Co<sub>2</sub>FeWP<sub>2</sub> (space group Pmn2<sub>1</sub>, #31) / MACE-MPA-0 (machine-learned potential) / average volume per atom: 11 Å³/atom
Ga<sub>3</sub>In<sub>2</sub>PAs<sub>4</sub> (space group I-4m2, #119) / PET-OMat-S (machine-learned potential) / average volume per atom: 25 Å³/atom